DFT results

crystal & system & functional & remark & in-plane IR intensity per cell (x + y) [km/mol] \\
\hline
amorphous HfO2 with 6.7 F atoms/nm² & band of the skeletal bend at Hf bonded to five F and O (mixed with the skeletal bend at Hf bonded to two F and four O; 2 modes per cell), 1.2 nm² surface cell & DFT (PBEsol) & not checked against measurements; one small patch, and a learned potential made the glass; less sure, as it couples to atoms that were held; rough, from few k-points & 60 \\